Simulation summary

* HfTaN2 (P-6m2), (11-20) surface, 7.6 Å film: GGA-PBE work function 4.10 eV
* Al2In2P3As (Pmm2, orthorhombic): MACE-MPA-0 (machine-learned potential) formation energy -0.40 eV per atom
* In2SeS (P-3m1, trigonal), sheet, 1 layer: PBE+D3(BJ) (remark: doubtful) ionization potential 6.09 eV
* Ge3Si3N8 (R3, rhombohedral), neutral H in an interstitial position (H(i)), 28-atom cell, from the pure elements: PET-OMat-S+D3(BJ) (machine-learned potential) formation energy 0.54 eV
* InBP2(11-20) (P3m1, trigonal), 3.7 Å film: DFT-LDA ionization potential 5.47 eV
* GeSiO4(001) (P21/c, monoclinic), 9.4 Å film: GGA-PBEsol surface energy 1.81 J/m²
* Al2InAs2Sb (Imm2, orthorhombic): HSE06@PBE computed band gap 1.29 eV
* CoNi2Al3 (P-3m1), (10-10) surface, 7.0 Å film: EAM (force field) surface energy 2.58 J/m²
* Ba4KSb3O (I4/mcm, tetragonal), neutral Ba self-interstitial (Ba(i)), 36-atom cell: HSEsol (remark: doubtful: a missing or small moment may come from starting with too little spin, or none) computed widest gap near the Fermi level 1.237 eV, computed gap between filled and empty levels 0.137 eV, net spin moment of the cell 0.000 μB, largest spin moment on one atom 0.000 μB
* ReMoW2S8, neutral S-on-W antisite in a sheet, 36-atom cell: GGA-PBEsol height between the outermost atoms 3.231 Å, mean outward shift of the defect site's first shell of neighbours 0.042 Å, largest shift of a host atom 0.218 Å
* cubic BaSnO3 (Pm-3m): HSE06@PBE computed widest gap near the Fermi level 1.997 eV, computed gap between filled and empty levels 1.997 eV [measured: band gap = 2.99 eV (cubic perovskite, single crystal, 297 K, indirect, optical transmission)]
* β-HGaO2: GGA-PBE static dielectric constant 13.6
* AlGaN2 (P3m1, trigonal), neutral N vacancy (VN) (next to 1 Al and 3 Ga), 36-atom cell, from the pure elements: DFT-LDA (remark: doubtful: it includes the strain energy of another functional's geometry) formation energy 4.56 eV
* MoBaAsPO8 (Cm, monoclinic): GGA-PBE (remark: doubtful: it includes the strain energy of another functional's geometry) formation energy -2.00 eV per atom
* Ge3Si(11-20) (R3m, rhombohedral), 7.9 Å film, hydrogen-capped: PET-OMat-S (machine-learned potential) surface energy relative to the bulk and H2 molecules 0.202 J/m²
* Al3GaP3As (Cm, monoclinic), neutral Al vacancy (VAl) (next to 2 As and 2 P), under -1% of biaxial strain in the (001) plane (on the ordered crystal's own axes), 32-atom cell, from the pure elements: PW91 (remark: doubtful: it includes the strain energy of another functional's geometry) formation energy 4.06 eV